Computed values

FePtSi2 in P2_1; PBE; energy of formation -0.40 eV per atom